Computed values

PBE0-D3(BJ)/SMD//B3LYP-D4 run on the aqueous cleavage of the Ge-O bond of Ge(OH)3-OH by water, 3 further explicit waters, in pure water, an alternative to the lowest path found, associative path (remark: this method missed its lab check) finished: ΔG‡(25 °C, largest rise from reactants or any earlier minimum) = 58.0 kJ/mol
LAK on r2SCAN geometries run on a-InGaZnO (In:Ga:Zn = 2:1:3), O atom (neighbours Zn at 1.89 Å (which has 3 O), Zn at 1.93 Å (4 O), Zn at 2.06 Å (5 O), Zn at 2.14 Å (5 O); 2.22 Å from the defect) at an O vacancy with one H 3.5 Å away (charge 0; as H on metal; the missing O was bonded to 1 Ga and 3 Zn; the metals nearest to the vacant site are Zn at 1.6 Å, Zn at 2.0 Å, Zn at 2.0 Å, Zn at 2.2 Å and Zn at 3.2 Å) (remark: a learned potential made the glass; this form is never the stable one in HSE06) finished: integrated s spin density within the atom's PAW sphere = 0.003 electrons, on-site p spin magnetisation within the PAW radius = 0.050 electrons
LAK on r2SCAN geometries run on amorphous In-Zn mixed oxide with a molar In-to-Zn ratio of 1:5, Zn atom (bonded to 4 O; to 3 O without the defect; 3.94 Å from the defect) at two interstitial H from a split H2 (charge 0; as one H on metal and a hydroxyl; the metals nearest to either H are Zn at 1.7 Å, Zn at 1.7 Å, Zn at 2.3 Å, Zn at 2.4 Å and Zn at 2.6 Å) (remark: such values missed their lab check; a learned potential made the glass) finished: QCC C_Q for Zn-67 = 32.5 MHz
rev-vdW-DF2//r2SCAN+rVV10 run on dimerized Ge(100)-(2×1), θ(H) = 1 ML, one H on every dimer atom, reaction Ge-H* + AlCl3 → Ge-AlCl2* + HCl (ligand exchange on a hydrogen-ended surface), in-plane supercell area 1.28 nm² (remark: not checked against measurements; a higher saddle may lie on the way; other bonds change too) finished: E_a (relative to the adsorbed state) = 1.24 eV, transition state energy with respect to the isolated reactants = 0.45 eV, E_b,rev referenced to the adsorbed products = 0.35 eV, overall energy barrier including desorption (largest rise from any state to a later one) = 1.43 eV
r2SCAN on r2SCAN+rVV10 geometries run on bare GaN(10-10), surface N atom (bonded to 3 Ga, and to N of the adsorbate; 0.1 Å below the adsorbate-free surface's top heavy atom) beside intact adsorbed N2O, coverage 1.01 per nm² finished: Bader charge on N in the ground state = -1.09 e, Bader charge on N in the core-hole state, including the charge of the hole = -0.99 e
PBEsol ΔSCF on r2SCAN+rVV10 geometries run on bare MgO (100) substrate, surface Mg atom (bonded to H and 5 O; level with the adsorbate-free surface's top heavy atom) beside intact adsorbed SiH2(NEt2)2, adsorbed at an areal density of 0.57/nm² (remark: its lab check passed, but had no case like this) finished: Mg 2p3/2 BE shift from the substrate signal = 0.52 eV
LAK on r2SCAN geometries run on amorphous In-Ga mixed oxide with a molar In-to-Ga ratio of 3:1, O atom (bonded to 2 In and 1 Ga; 3.40 Å from the defect) at an O vacancy (charge +2; the missing O was bonded to 2 In and 1 Ga; nearest metals Ga at 2.0 Å, In at 2.5 Å, In at 3.0 Å, In at 3.2 Å and Ga at 3.4 Å) (remark: such values missed their lab check; a learned potential made the glass; includes a lasting rearrangement of the glass) finished: ¹⁷O NMR quadrupolar coupling parameter C_Q = 5.08 MHz
harmonic transition-state theory on RPBE//rev-vdW-DF2 run on reaction H2* → 2 H* on Al-terminated Al3Ta(110) precovered with 21.5 H per nm², slab cell with a surface area of 1.4 nm² (remark: the barrier may be too high, as the path starts above the reactants' lowest state; the layer rearranges into a higher form than its reference, and a lower one may exist; the layer is metastable) finished: log10(k_f/s⁻¹) at 200 °C = -4.7, log10(k_f/s⁻¹) at 300 °C = -2.1, log10(k_f/s⁻¹) at 400 °C = -0.3, log10 of the reactive sticking coefficient at 300 °C, neglecting site blocking by the layer = -15.2
ωB97M-V/SMD//B3LYP-D4 with no outer waters run on aqueous conversion of [Hf(C4H3O5)(OH)(H2O)3] (distorted capped octahedral, singlet, ligand bound by 1 alcohol O and 2 carboxyl O) to [Hf(C4H4O5)(OH)2(H2O)2] (pentagonal bipyramidal, singlet, ligand bound by 1 alcohol OH and 2 carboxyl O, protonated at coordinated alcohol O), balanced by liquid water; ligand, in any protonation state: L-malate (remark: not checked against measurements) finished: ΔG⦵ at 25 °C = -3.9 kJ/mol
PBEsol ΔSCF on r2SCAN+rVV10 geometries run on hydroxylated monoclinic HfO2(-111) surface (2.3 terminal OH/nm², 2.3 bridging OH/nm²), O atom (bonded to S, and to Hf of the surface; one of 2 alike) of intact adsorbed SO2, adsorbed at an areal density of 0.76/nm² (remark: its lab check passed, but had no case like this) finished: BE(O 1s) relative to E_vac of the surface prior to adsorption (single-line experimental calibration) = 536.81 eV, O 1s BE shift from the substrate signal = 1.46 eV
r2SCAN ΔSCF on r2SCAN+rVV10 geometries run on clean (10-10) surface of wurtzite ZnO, surface Zn atom (bonded to 3 O, and to O of the adsorbate; level with the adsorbate-free surface's top heavy atom; Zn-O 1.93 to 2.07 Å, Zn-adsorbate O 1.94 Å) beside reacted HCOOH (split into CHO2 (on Zn) and H (on O)), adsorbed at an areal density of 0.75/nm² (remark: its calibration, in a metal, may not carry over; other products may be lower) finished: BE(Zn 2p3/2) relative to E_vac of the surface prior to adsorption (single-line experimental calibration) = 1026.75 eV
DFT-PBEsol run on Al (No. 225), randomly distributed substitutional Ar on Al sites, defect-to-lattice-site ratio 5.8:100 (remark: the lattice partly rebuilt itself on relaxing; a cell changed shape, which a film might not allow) finished: density ρ = 2.49 g/cm³, volume change relative to the perfect crystal with the same number of lattice sites (uncertainty at least 0.5 percentage points) = 14.1 %